Calculated properties

Ca6InGaO2 (Fm-3m), at 4 GPa
functional: MACE-MPA-0 (machine-learned potential)
remark: without LO-TO splitting
top zone-centre optical mode: 322 cm-1

ZnAlSbTe (R3m, No. 160), under uniaxial strain of +2% in the [1-100] direction, other dimensions fixed
functional: r²SCAN
remark: without LO-TO splitting
top zone-centre optical mode: 313 cm-1

RuNiZnGa (F-43m, No. 216)
functional: HISS
remark: without LO-TO splitting
top zone-centre optical mode: 244 cm-1

Lu3AlC (Pm-3m, No. 221), cell parameters taken from Y3AlC
functional: r²SCAN
remark: without LO-TO splitting
top zone-centre optical mode: 354 cm-1